orthorhombic Mg2Cu [No. 70] | r2SCAN meta-GGA | a-axis plasma energy: 6.3 eV | plasma frequency along the b axis: 5.6 eV | c-axis plasma frequency: 5.2 eV
HfTiN2 [P4/mmm] | r2SCAN meta-GGA | a-axis plasma energy: 7.9 eV | c-axis plasma frequency: 7.9 eV
hexagonal Ti5Si3O [No. 193] | r2SCAN meta-GGA | ħΩ_p: 2.6 eV | v_F,rms: 0.28 ×10⁶ m/s | ħω_ln: 29 meV | Allen–Dynes root-mean-square phonon frequency ω_2: 33 meV | product λ⟨ω²⟩ of electron-phonon coupling strength and mean-square phonon energy: 310 meV² | energy below which phonons contribute 50% of the EPC constant λ: 28 meV
hexagonal Sc2AsTe [No. 194] | PBEsol+SOC | ħΩ_p: 3.3 eV | v_F,rms: 0.42 ×10⁶ m/s | ħω_ln: 20 meV | Allen–Dynes root-mean-square phonon frequency ω_2: 23 meV | product λ⟨ω²⟩ of electron-phonon coupling strength and mean-square phonon energy: 110 meV² | energy below which phonons contribute 50% of the EPC constant λ: 24 meV